Simulation summary

AgAu2Zn in Fm-3m / DFT (r2SCAN) / magnetic moment: 0.00 μB/atom
BaMg₉Ge₂ in P6/mmm, #191 / DFT (r2SCAN) / magnetic moment: 0.00 μB/atom
HoCuSnCl₆ in R3, #146 / r²SCANh (remark: 4f moments left out) / magnetic moment: 0.00 μB/atom
HgIn₃ in Pm3̄m, #221 / DFT (r2SCAN) / magnetic moment: 0.00 μB/atom
AuAlSe2 in P42/m / DFT (r2SCAN) / magnetic moment: 0.00 μB/atom
V₂IrB₂ in Immm, #71 / DFT (r2SCAN) / magnetic moment: 0.00 μB/atom
KMoAsO₆ in P312, #149 / DFT (r2SCAN) / magnetic moment: 0.00 μB/atom
Al2VO4(PO4) in C2 / PBE0 / magnetic moment: 0.00 μB/atom
Ba3SrN2F2 in Cm / DFT (r2SCAN) / magnetic moment: 0.00 μB/atom
OsIrBe₂Si in P4/nmm, #129 / DFT (r2SCAN) / magnetic moment: 0.00 μB/atom
Sn2O3 in Pmn21 / r²SCAN+rVV10 / magnetic moment: 0.00 μB/atom
SeO₂ (selenious anhydride) in P2₁, #4 / r²SCAN+rVV10 / magnetic moment: 0.00 μB/atom
Cs₃Sc₃Zr₂S₁₀ in Cm, #8 / r²SCAN+rVV10 / magnetic moment: 0.00 μB/atom
AgAuS in C2/m, #12 / DFT (PBEsol) / magnetic moment: 0.00 μB/atom
Lu₄PdGa₁₂ in Im3̄m, #229 / DFT (r2SCAN) / magnetic moment: 0.00 μB/atom
YB12 in Fm-3m / DFT (r2SCAN) / magnetic moment: 0.00 μB/atom
Na₂PtO₂ in Immm, #71 / r²SCAN+rVV10 / magnetic moment: 0.00 μB/atom
Li₄CuBeSi₂ in P6̄m2, #187 / DFT (r2SCAN) / magnetic moment: 0.00 μB/atom
antifluorite dipotassium telluride / DFT (r2SCAN) / magnetic moment: 0.00 μB/atom
LuO(OH) (lutetium oxide hydroxide) in P2₁/m, #11 / DFT (r2SCAN) / magnetic moment: 0.00 μB/atom
LaRhP in I4₁md, #109 / DFT (r2SCAN) / magnetic moment: 0.00 μB/atom
CuZn2InSe4 in I-42m / r²SCAN+rVV10 / magnetic moment: 0.00 μB/atom
ilmenite-type lithium metaniobate in R3̄, #148 / DFT (r2SCAN) / magnetic moment: 0.00 μB/atom
BaSn₂Bi₂Sb₂ in R3̄m, #166 / r²SCAN+rVV10 / magnetic moment: 0.00 μB/atom